Crystal & Space group & Theory & E_form [eV/atom] & experiment \\
\hline
intermetallic Dy3Ga5 & #62 & r²SCAN & -0.75 & - \\
MgFe2P2O8 & #1 & r2SCAN+U & -2.38 & - \\
C2H8AuClN4S2 & #15 & r2SCAN+rVV10 & -0.32 & - \\
Zr4Mn2Ge5 & Ibam & r²SCAN & -0.67 & - \\
Ra2SiSe2S2 & #11 & r2SCAN+rVV10 & -1.78 & - \\
AuSc4AsSe2 & #10 & r²SCAN & -1.48 & - \\
CuKIF & #156 & r2SCAN+rVV10 & -1.53 & - \\
intermetallic LaCoZn2 & #160 & r²SCAN & -0.14 & - \\
magnesium rhodium arsenide (Mg2Rh3As) & #166 & r²SCAN & -0.53 & - \\
RhMgAsO6 & #163 & r²SCAN & -1.47 & - \\
K2S2O7 & C2/c & r²SCAN & -1.81 & formation enthalpy = -1986.6 kJ/mol (298 K) \\
intermetallic Zr7Rh2Pt2 & #44 & r²SCAN & -0.69 & - \\